Computed values

## ZrMg2O4 (C2/m)
MACE-MPA-0 (machine-learned potential) results
volume: 13.5 Å³/atom

## CuZrSi(001) slab (Pnma), t_film = 3.6 Å
MACE-MPA-0 (machine-learned potential) results
surface energy: 1.88 J/m2

## Ru4Sc3Si (P4/mmm)
PBEsol results
density of states within about 0.4 eV of the Fermi level: 0.727 states/eV per atom

## Al4Ni2ScCa (Amm2)
PBEsol results
remark: without LO-TO splitting
highest zone-center phonon: 362 cm-1

## GaAlB2P4 (Cm), (010) surface, 8.7 Å film
optB88-vdW results
remark: doubtful: it includes the strain energy of another functional's geometry
surface energy: 1.03 J/m2

## Ti8In (I4/mmm)
r²SCAN+D3(BJ)-ATM results
remark: doubtful: it includes the strain energy of another functional's geometry
formation energy: -0.07 eV/atom

## NaPSe3(100) slab (P-1), t_film = 11.8 Å
r2SCAN results
computed band gap: 1.61 eV

## RhCrHf2(110) slab (P4/mmm), t_film = 4.5 Å
PBEsol results
magnetic moment: 0.62 μB/atom

## ZnSc3Ca3S8 (R-3m)
r2SCAN results
lattice constant a: 7.531 Å
lattice constant c: 19.18 Å

## Co4Ir5(110) slab (I4/mmm), t_film = 11.0 Å
r²SCAN+rVV10 results
remark: not the ground state; doubtful: it includes the strain energy of another functional's geometry
surface energy: 3.13 J/m2

## SrSiBi2O8 (P-3)
r2SCAN results
computed band gap: 0.55 eV

## Mn2CrSrF8(100) slab (Cmmm), t_film = 7.0 Å
AM05 results
remark: not the ground state
largest spin moment on one atom: 4.687 μB

## NiTaO4 (I41md), neutral H interstitial, 36-atom cell
PBEsol results
net spin moment of the cell: 7 μB
largest spin moment on one atom: 1.175 μB

## SnSc15O24 (C2)
HSE06 results
computed widest gap near the Fermi level: 3.764 eV
computed gap between filled and empty levels: 1.112 eV
largest spin moment on one atom: 0.234 μB

## Pd5ZnSe (P4/mmm)
PBEsol results
density of states within about 0.4 eV of the Fermi level: 0.332 states/eV per atom

## Ni3Pt (C2/m)
r2SCAN results
density of states within about 0.2 eV of the Fermi level: 0.890 states/eV per atom
mean Fermi velocity: 3.420 10⁵ m/s
spin polarisation near the Fermi level: -64.13 %
largest spin moment on one atom: 0.826 μB

## Pd8MgCa3 (R3m), Hf_Ca defect (next to 3 Ca, 1 Mg and 12 Pd), site fraction 1/12
r2SCAN results
lattice constant a: 5.363 Å
lattice constant c: 26.35 Å
mean distance from the doped site to its 16 nearest neighbours: 3.164 Å
change in volume per atom: -0.557 %

## AlGaS2Se (Cm)
PET-OMat-S+D3(BJ) (machine-learned potential) results
volume: 22.3 Å³/atom

## In6Se3S5 (R3m), Al substituting for In (next to 4 S), 1 in 12
PET-OMat-S (machine-learned potential) results
substitution energy: -0.69 eV

## Pd3Rh3ScY5 (Imm2)
PET-MAD-S 1.6 (machine-learned potential) results
transverse speed of sound in a polycrystal: 2.102 km/s
elastic Debye temperature: 258.3 K

## AgPtSc(100) slab (P4/nmm), t_film = 8.7 Å
r²SCAN+SOC results
work function: 3.77 eV

## SrCuMnTe3 (P21/m), (001) surface, 9.0 Å film
LDA results
magnetic moment: 0.68 μB/atom

## AlAgZr(100) slab (Cmcm), t_film = 9.3 Å
LDA results
density of states within about 0.2 eV of the Fermi level: 0.564 states/eV per atom

## MoDyB4(010) slab (Pbam), t_film = 11.6 Å
PBEsol results
magnetic moment: 0.80 μB/atom